Computed values

According to ωB97M-V/SMD//B3LYP-D4, the first intermediate in the aqueous cleavage of the Si-O bond of Si(CH2OH)(OH)2-OSiH3 (a cluster model of a low-k film or a silane's monolayer) by HF (3 further explicit waters, etchant at 1 mol/L, associative path; at this point: adduct) has a Si-O Wiberg bond order (bond to the leaving group) of 0.53, an intrinsic atomic orbital charge on the central Si of 1.79 e, an intrinsic atomic orbital charge on the leaving O of -1.02 e and a Si-F Wiberg bond order (new bond) of 0.43. According to optB88-vdW//rev-vdW-DF2, Ir(C2H4)2(acac) adsorbed on Ir(111) precovered with 2.5 acac per nm² (1.61 nm² cell, acac: acetylacetonate) (remark: the same calculation in rev-vdW-DF2 missed its lab check on clean surfaces) has an adsorption energy (negative if bound) of -1.17 eV. According to HSE06 on r2SCAN geometries, an O atom (bonded to 4 In; to 3 In without the defect; 3.34 Å from the defect) at an O vacancy (charge +2; the missing O was bonded to 3 In and 1 Zn; nearest metals Zn at 2.1 Å, In at 2.4 Å, In at 2.5 Å, In at 2.6 Å and In at 3.1 Å) in amorphous InZnO_x (In/Zn = 5/1) (remark: such values missed their lab check; a learned potential made the glass) has a quadrupole coupling C_Q of ¹⁷O of 1.98 MHz. At the r2SCAN+rVV10//rev-vdW-DF2 level, MoBr₃ adsorbed on silicon-terminated Mo₃Si(110) after deposition of 17.7 at./nm² of silicon (1.35 nm² cell) (remark: the same calculation in rev-vdW-DF2 missed its lab check on clean surfaces; the surface itself rearranges; an adsorbed state may be short-lived; the search may have missed a lower arrangement of the layer) shows an adsorption energy (negative if bound) of -4.16 eV and a change in adsorption energy from the clean surface (positive if weaker) of 0.13 eV. According to DD-RSH-CAM, a K atom occupying a Zn lattice site in inverse spinel Zn₂SnO₄ in P4₁22 (on the 4c site with 4 O neighbours at a mean 1.99 Å) has a distance from the K atom to its nearest neighbour, O (charge +1) of 2.30 Å, a displacement of the K atom from the lattice site (charge +1) of 0.10 Å, a distance from the K atom to its nearest neighbour, O (charge 0) of 2.27 Å, a displacement of the K atom from the lattice site (charge 0) of 0.12 Å, a distance from the K atom to its nearest neighbour, O (charge -1) of 2.31 Å and a displacement of the K atom from the lattice site (charge -1) of 0.04 Å. According to rev-vdW-DF2, an ordered monolayer of the phosphonic acid C8H19O3P (R-PO(OH)2 → RPO3H* + ½ H2, R = octyl) on clean Pt(111) (3.75 molecules per nm², 1 per cell) (remark: this kind of calculation missed its lab check; such changes were mostly too negative) has a change in work function on coating of -1.80 eV. At the ωB97M-V/SMD//B3LYP-D4 with no outer waters level, the aqueous conversion of [WO(C7H4O3)(OH)2(H2O)] (distorted octahedral, singlet, ligand bound by 1 carboxyl O and 1 phenolic O) to [WO2(C7H5O3)(OH)] (square pyramidal, singlet, ligand bound by 1 carboxyl O and 1 phenolic O, protonated at carboxyl O) (balanced by liquid water; ligand, in any protonation state: salicylate) (remark: not checked against measurements) shows a standard Gibbs energy change at 25 °C of 7.4 kJ/mol. At the PBEsol ΔSCF on HSE06 geometries level, an N atom (bonded to 1 H at 1.01 Å and 2 Si at 1.72 to 1.73 Å; bonded to the added H; 0.4 Å into the amorphous Si3N4 from the interface) at interstitial H (charge 0; spin moment 1 μB; 0.3 Å into the Si from the interface) in a stack of Si3N4 on Si(001) (remark: atoms' shifts narrowly missed their lab check; one small model of the interface; the mean of any spin-split line; the H stays a proton, with its electrons on the stack's own atoms) shows a core-level N 1s binding-energy shift (relative to the same atom without the defect) of 0.21 eV. At the ωB97X-D3(BJ) level, the transition state for the oxidative addition reaction Ni(PF₃)₃ + CH₃CH₂I → Ni(C₂H₅)I(PF₃)₃ in the gas phase (singlet path) shows a C-I distance (breaking bond) of 2.53 Å, a C-I Mayer bond order (breaking bond) of 0.58, a Ni-C distance (forming bond) of 2.42 Å, a Ni-C Mayer bond order (forming bond) of 0.35, a Ni-I distance (forming bond) of 2.51 Å and a Ni-I Mayer bond order (forming bond) of 0.62. At the HSE06 on r2SCAN geometries level, an H atom (neighbours Zn at 1.75 Å (which has 2 O), Zn at 1.87 Å (3 O); nearest O at 2.94 and 3.02 Å) at an O vacancy holding one H (charge 0; as H on metal; the missing O was bonded to 1 In and 3 Zn; nearest metals Zn at 1.7 Å, Zn at 2.0 Å, Zn at 2.2 Å, In at 2.7 Å and Zn at 3.2 Å) in amorphous In-Zn oxide (In:Zn = 1:5) (remark: a learned potential made the glass) shows a net s spin on the atom (in its PAW sphere) of 0.031 electrons. At the transition-state theory on r2SCAN+rVV10 level, the reaction SnH4(g) → SnH3* + H* (dissociative adsorption; SnH3 goes to the Ge rest atom and H to the Ge adatom) at an adatom and the nearest rest atom (bare Ge and bare Ge) on unpassivated Ge(111)-2×2 surface with germanium adatoms (1.66 nm² cell) (remark: this method missed its lab check on barriers; a barrierless path may exist; a lower path may exist) shows a log10 of the rate of crossing the barrier in s⁻¹ (from the gas at 1 Torr, per free site, 300 °C) of 0.6, a log10 of the rate of crossing the barrier in s⁻¹ (from the gas at 1 Torr, per free site, 400 °C) of 0.8, a log10 of the rate of crossing the barrier in s⁻¹ (from the gas at 1 Torr, per free site, 500 °C) of 1.0, a log10 of the rate constant of crossing the barrier in s⁻¹ (from the adsorbed state, 300 °C) of 7.4, a log10 of the rate constant of crossing the barrier in s⁻¹ (from the adsorbed state, 400 °C) of 7.9 and a log10 of the rate constant of crossing the barrier in s⁻¹ (from the adsorbed state, 500 °C) of 8.3. According to DFT-PBEsol, an isolated Co adatom on Au(111) under 1.5% biaxial compressive strain (remark: not checked against measurements) has a hopping diffusion barrier in the easiest direction of 0.116 eV. At the r2SCAN-D4/SMD//B3LYP-D4 level, the aqueous oxidation of the Ge-Ge bond of Ge(OH)3-GeH3 (a cluster model of germanium) by H2O2 with HCl (3 further explicit waters, etchant at 1 mol/L, its parts already together, multistep oxidation) (remark: this method missed its lab check) shows a Gibbs energy of the reactant complex relative to the separated reactants (25 °C) of 10.4 kJ/mol, a Gibbs energy of the first transition state relative to the separated reactants (Ge-Cl forms and Ge-Ge breaks, 25 °C) of 54.6 kJ/mol, a Gibbs energy of the intermediate relative to the separated reactants (with the bond broken and nothing in its place, 25 °C) of 45.2 kJ/mol, a Gibbs energy of the second transition state relative to the separated reactants (2 Ge-O bonds form, Ge-Cl breaks and O-O breaks, 25 °C) of 78.3 kJ/mol and a Gibbs energy of the product complex relative to the separated reactants (25 °C) of -360.7 kJ/mol. At the transition-state theory on PBEsol level, a single Bi atom adsorbed on Rh(111) (remark: the same calculation in r2SCAN+rVV10 missed its lab check on barriers; only a scale, as the barrier is under 3 kT) shows a rate per path of hopping in the easiest direction (400 °C) of 7.4e+10 s⁻¹. According to HSE06 on r2SCAN geometries, P-site-doped AlP (F-43m) with 7.6×10²⁰ Te atoms per cm³ (3.12% of that sublattice) (periodic array of neutral dopants, at the undoped r2SCAN lattice, no spin-orbit coupling) (remark: not checked against measurements) has a number of free electrons per dopant of 1 and a calculated band gap of the undoped host of 2.285 eV. At the PBE0-D3(BJ)//ωB97X-D3(BJ) level, the pre-reaction complex of the gas-phase protolysis ScCl₃ + CH₃SH → Sc(CH₃S)Cl₂ + HCl (singlet) (remark: not checked against measurements) shows an enthalpy at 298 K relative to the separated reactants of -113.3 kJ/mol.